Calculations on La2CoGaO6 [#148] with r²SCAN+U yield a shear modulus μ of 73.5 GPa and a Young's modulus of 196 GPa.

With r²SCAN, we obtain for antiperovskite Ca3SnO [#221] a shear modulus μ of 52 GPa and a Young's modulus of 121 GPa.

Calculations on Ta8Ni8GeSi7 [#6] with r²SCAN yield a shear modulus μ of 106 GPa and a Young's modulus of 277 GPa.

Calculations on KAlSiS4 [I222] with r²SCAN+rVV10 yield a shear modulus μ of 15.2 GPa and a Young's modulus of 37.3 GPa.

With r²SCAN, we obtain for CeP2O7 [#148] (NSP calculation) a shear modulus μ of 18 GPa and a Young's modulus of 42.7 GPa.

Calculations on PbPa2ZrO8 [#82] with r²SCAN yield a shear modulus μ of 39 GPa and a Young's modulus of 108 GPa.

Calculations on KNa2TaO4 [P2/c] with r²SCAN yield a shear modulus μ of 36.4 GPa and a Young's modulus of 89.2 GPa.

Calculations on Li2Tm2Zn15 [R-3m] with r²SCAN yield a shear modulus μ of 50 GPa and a Young's modulus of 126 GPa.

With r²SCAN, we obtain for PbZr(BO3)2 [#148] a shear modulus μ of 47 GPa and a Young's modulus of 125 GPa.

Calculations on LuNiB4 [#65] with r²SCAN yield a shear modulus μ of 155.7 GPa and a Young's modulus of 375 GPa.

With r²SCAN+rVV10, we obtain for Li2SrSnS4 [#121] a shear modulus μ of 23 GPa and a Young's modulus of 58.8 GPa.

With r²SCAN+rVV10, we obtain for BaPbF6 [#2] a shear modulus μ of 22.7 GPa and a Young's modulus of 58.3 GPa.

Calculations on LiTbW2O8 [#1] with r²SCAN yield a shear modulus μ of 45.8 GPa and a Young's modulus of 118 GPa.

Calculations on HfFe4P12 [#204] with r²SCAN yield a shear modulus μ of 134 GPa and a Young's modulus of 319 GPa.

Calculations on CaCuSb [P63/mmc] with r²SCAN yield a shear modulus μ of 39 GPa and a Young's modulus of 96 GPa.

With r²SCAN+U, we obtain for Li2NiF6 [#162] a shear modulus μ of 42 GPa and a Young's modulus of 104 GPa.

With r²SCAN, we obtain for Y3Os8B6 [#69] a shear modulus μ of 94.8 GPa and a Young's modulus of 249 GPa.

With r²SCAN, we obtain for NaAgRh2O4 [#10] a shear modulus μ of 41 GPa and a Young's modulus of 114 GPa.

Calculations on NaSnCl3 [#161] with r²SCAN yield a shear modulus μ of 4.1 GPa and a Young's modulus of 10.6 GPa.

Calculations on LuZn12 [#139] with r²SCAN yield a shear modulus μ of 60 GPa and a Young's modulus of 149 GPa.

Calculations on SrLa4Ti4O15 [#150] with r²SCAN yield a shear modulus μ of 73 GPa and a Young's modulus of 192 GPa.

Calculations on YZn12 [I4/mmm] with r²SCAN yield a shear modulus μ of 61 GPa and a Young's modulus of 151 GPa.

Calculations on Cs3BeIBr4 [I4/mcm] with r²SCAN+rVV10 yield a shear modulus μ of 7.1 GPa and a Young's modulus of 18.1 GPa.

Calculations on Li4(BH4)Cl3 [#9] with r²SCAN yield a shear modulus μ of 8.9 GPa and a Young's modulus of 23.6 GPa.